Task: estimate the PBEsol result for the intermetallic PtAgCu2(110) surface (space group Pmm2) (8.8 Å thick).
Answer: surface energy 1.40 J m⁻²

Task: estimate the PBEsol result for the tetragonal strontium hafnium oxide(100) surface (5.7 Å thick).
Answer: surface energy 1.17 J m⁻²